DFT results

| Compound | Space group | Functional | Result |
|---|---|---|---|
| Au6PdMg2 | C2/m | DFT (r2SCAN) | average interband dielectric loss factor ε″ over the 800–2500 nm band 43 |
| Gd3In5 | Cmcm | DFT (r2SCAN) | average atomic basin volume of gadolinium from Bader analysis 20.7 Å³; average atomic basin volume of indium from Bader analysis 29.7 Å³ |
| SnPd9Hf2 | P4/mmm | DFT (r2SCAN) | single-crystal elastic constant C11 269 GPa; single-crystal elastic constant C12 143 GPa; single-crystal elastic constant C13 141 GPa; single-crystal elastic constant C33 262 GPa; single-crystal elastic constant C44 97.8 GPa; single-crystal elastic constant C66 102 GPa |
| Mn2FeAl | Pmmm | DFT (r2SCAN) | bulk modulus 96 GPa |
| ZnPt12Mg3 | P4/mmm | DFT (r2SCAN) | bulk modulus 212 GPa |
| TiZn2F8 | C2/m | DFT (r2SCAN) | Ti–F nearest-neighbor distance 1.87 angstrom; Zn–F nearest-neighbor distance 1.95 angstrom |
| Ag6Y5Sr | Cmmm | DFT (r2SCAN) | σ_abs/V for a small spherical nanoparticle in water at λ = 400–700 nm 35 μm²/μm³; σ_abs/V for a small spherical nanoparticle in water at λ = 700–1350 nm 7.1 μm²/μm³ |
| Ir2HfAl | P4/mmm | DFT (r2SCAN) | computed band gap 0.00 eV |
| Ag2Rb2SiS4 | C2/c | r2SCAN+rVV10 | per-atom electron population of the occupied Rb(4p) states 6.0; normalized first moment of the occupied Rb 4p projected density of states about the VBM -10.53 eV; per-atom electron population of the occupied Ag(4d) states 9.8; normalized first moment of the occupied Ag 4d projected density of states about the VBM -3.07 eV; per-atom electron population of the occupied Si(3p) states 2.2; per-atom electron population of the occupied S(3p) states 4.9 |
| Ag2AcBSe4 | I222 | DFT (r2SCAN) | per-atom electron population of the occupied Ag(4d) states 9.8; normalized first moment of the occupied Ag 4d projected density of states about the VBM -4.85 eV; per-atom electron population of the occupied Ac(6d) states 1.8; per-atom electron population of the occupied Ac(5f) states 0.4; normalized first moment of the occupied Ac 5f projected density of states about the VBM -3.51 eV; per-atom electron population of the occupied B(2p) states 2.3 |
| CsRbSiSeS2 | C2/m | r2SCAN + spin-orbit coupling | spin splitting ΔE_VB 0.00 meV; linear-in-k valence-band spin-splitting parameter 0.00 eV Å; spin splitting of the conduction band 0.00 meV; linear spin-splitting coefficient of the conduction band 0.00 eV Å |
| ZnHg3Se4 | I-42m | r2SCAN+rVV10 | percentage of solar radiation absorbed by an opaque slab 70 %; visible light transmittance of a 10 nm film 49 %; width of the energy range where the principal components of Re ε differ in sign 0.00 eV; average interband dielectric loss factor ε″ over the 800–2500 nm band 3.1 |
| PuOF2 | C2/c | r2SCAN+U | per-atom electron population of the occupied F(2p) states 5.5; normalized first moment of the occupied F 2p projected density of states about the VBM -3.77 eV |
| InOs2Pa2 | P4/mbm | DFT (r2SCAN) | electric field gradient V_zz at In 6.70 ×10²¹ V/m²; η of the EFG at In 0.00; absolute value of the nuclear quadrupole coupling constant of indium 125 MHz; highest nuclear quadrupole resonance frequency of indium 20.8 MHz |
| Na2CsSi17 | Fd-3m | DFT (r2SCAN) | real dielectric function ε_1(633 nm) 7.8; imaginary part of the relative permittivity at 633 nm 1.6 |
| Ag2BAsS4 | Pmn2_1 | DFT (r2SCAN) | average electron effective mass 0.66 m_e |